Simulation summary

* initially adsorbate-free monoclinic HfO₂(1̄11) after uptake of 0.8 HF per nm², 1.31 nm² supercell: rev-vdW-DF2//r2SCAN+rVV10 (remark: a rebuilt layer, which a real surface needn't reach) ΔV_vac relative to the unmodified surface, referenced to the bulk-like potential in the slab interior -0.15 eV
* indium gallium oxide (amorphous, 2 In per 1 Ga), O atom (bonded to 4 In at 2.13 to 2.25 Å), quenched, defect-free, sample ID 2: r2SCAN with semicore states (remark: such values missed their lab check; a learned potential made the glass) nuclear quadrupole coupling constant C_Q of ¹⁷O -2.38 MHz
* elementary step CH₂NH* + * → CHNH* + H* on Cu(111): harmonic transition-state theory on RPBE//rev-vdW-DF2 log10(k_1/s⁻¹), forward step, T = 200 °C -0.9, log10(k_1/s⁻¹), forward step, T = 300 °C 1.3, log10(k_1/s⁻¹), forward step, T = 400 °C 2.9, log10 of the site-normalized backward rate constant in s⁻¹ at unit coverages, 300 °C 7.4, log10 γ at 300 °C, γ = reaction probability per gas-surface collision -13.7
* alpha-cristobalite SiO₂ (101) surface bearing 4.9 F per square nanometre, ligand transfer F* + Ga(CH3)3 → CH3* + GaF(CH3)2, which hands CH3 to a top Si atom (originally bonded to 3 O and 1 F), 1.63 nm² supercell: ωB97M-V//r2SCAN+rVV10 with a CCSD(T) cluster correction (remark: r2SCAN+rVV10 missed its lab check on barriers) reaction barrier with respect to the adsorbed reactant 1.19 eV, E_TS − E_separated reactants 0.78 eV, reverse barrier from the adsorbed products 1.05 eV, overall barrier including desorption (largest rise from any state to a later one) 1.19 eV
* amorphous In-Ga-Zn-O (In:Ga:Zn = 1:1:2), O atom (bonded to 1 In and 3 Zn; 3.88 Å from the defect) at interstitial H (charge +1; as a hydroxyl; nearest metals Zn at 2.6 Å, In at 2.6 Å, In at 2.8 Å, Zn at 2.8 Å and Ga at 3.0 Å): r2SCAN (remark: such values missed their lab check; a learned potential made the glass) nuclear quadrupole coupling constant C_Q of ¹⁷O -1.54 MHz, electric-field-gradient (EFG) asymmetry η 0.34
* a-Ta₂O₅ with a surface OH coverage of 4.7 per nm², tricarbonyl(trimethylenemethane)ruthenium adsorbed on a full inhibitor layer of trimethoxy(propyl)silane (bound by Si(nPr)(OMe)3 + H* → SiC5H13O2* + CH4O; 1.6 per nm²), surface cell area 1.27 nm²: ωB97M-V//r2SCAN+rVV10 (remark: not checked against measurements; one patch of a glass that a learned potential made; the slab has a lower form) adsorption energy of the intact molecule, negative when bound -0.72 eV
* VSi2 [P6222], (10-12) surface, outer planes as cut: Si2/Si/VSi/V at depths of 0.0/0.4/0.8/1.2 Å: RPBE//rev-vdW-DF2 (remark: not checked against measurements) surface energy per unit area (at mid-range chemical potentials) 1.81 J m-2
* gas-phase dissociative ionization e⁻ + BHMeCl → BHMe + Cl⁺ + 2 e⁻: CCSD(T)//ωB97X-D3(BJ) (remark: not checked against measurements) thermochemical onset at 0 K 18.22 eV
* C₆H₆_ad + O_ad → cyclo[CCHCHCHCHCH]_ad + OH_ad on Ru(101̄5): rev-vdW-DF2 d(C–H) at the transition state for the bond being cleaved 1.46 Å, d(H–O) at the transition state for the incipient bond 1.17 Å, ν_imag of the transition state (magnitude, slab frozen) 1177 cm-1, net Bader charge of the adsorbate at the transition state -1.17 e, ΔZPE‡ (forward) -0.18 eV
* Si(111) terminated with one H per outermost Si atom, etch step (*Si)2SiBr2 + Br(g) → (*Si)SiBr3 + *Si• (Br• breaking the Si-Si back bond; once the site has reacted with 1 HBr), 1.15 nm² supercell: HSE06-D3(BJ)//r2SCAN+rVV10 (remark: this method missed its lab check on barriers; its electronic state is in doubt; semilocal DFT tends to lower or remove radicals' barriers; the path was followed in a higher electronic state; the saddle covers only a later part of the step; the saddle covers only part of the step) reverse activation barrier, E_a,rev 0.42 eV
* the gas-phase reaction TiCp2Me2 + HF → TiCpMe2F + CpH: transition-state theory on ωB97M-V//PBE0-D3(BJ) (remark: not checked against measurements; the barrier from the reactants' complex may be much higher) log10(k′/s⁻¹), with k′ the pseudo-first-order rate constant at 100 Pa co-reactant and 200 °C -4.7, log10(k′/s⁻¹), with k′ the pseudo-first-order rate constant at 100 Pa co-reactant and 300 °C -3.3, log10(k′/s⁻¹), with k′ the pseudo-first-order rate constant at 100 Pa co-reactant and 400 °C -2.4
* ZnTe [F-43m], slip by 1/2[1-10] on (111), in the shuffle set, with 10×10²⁰ free electrons per cm³: HSE06 on r2SCAN geometries (remark: not checked against measurements) unstable stacking fault energy γ_usf with relaxation only normal to the slip plane 494 mJ/m²